Re(0001) on SiO2(111) (α-cristobalite structure) by r2SCAN+rVV10 (remark: this method failed a lab check: a work of adhesion's change between two substrates) => W_sep 0.28 J/m2, work of adhesion (capped at twice the metal surface energy) 0.28 J/m2, angle of contact 156 deg
hexagonal NbCoRu (space group P6_3/mmc, #194) by r2SCAN => TCW 94 K